Computed values

crystal & symmetry & case & functional & result \\
\hline
Ca$_{2}$HfIr$_{4}$Zr$_{3}$ & C222, no. 21 & - & r2SCAN & mean density of states in a window of roughly ±0.4 eV centred on E$_{F}$ 0.623 states/eV per atom; mixing enthalpy with respect to I4/mmm CaHf$_{2}$Ir$_{2}$ and I4/mmm CaZr$_{2}$Ir$_{2}$ 1.081 meV per atom \\
MnO$_{6}$V$_{2}$Zr & R3, no. 146 & neutral Zr-on-Mn antisite, calculated in a cell of 40 atoms & r2SCAN & mean radial shift ⟨Δr⟩ of the defect's first neighbours (negative if inward) -0.073 Å; greatest distance moved by any host atom 0.094 Å \\
Cs$_{4}$CuRbSb$_{2}$ & R$\bar{3}$m, no. 166 & - & PET-OMat-S (machine-learned potential) & VRH shear modulus G 3.27 GPa; Young's modulus (Voigt–Reuss–Hill average) 9.00 GPa; single-crystal elastic constant C11 20.77 GPa; single-crystal elastic constant C12 11.69 GPa; single-crystal elastic constant C13 3.25 GPa; single-crystal elastic constant C33 31.25 GPa \\
Co$_{5}$GaNi$_{2}$ & Amm2, no. 38 & Cd on the Ga site, 1 in every 4 substituted & PBEsol & substitution energy 2.05 eV \\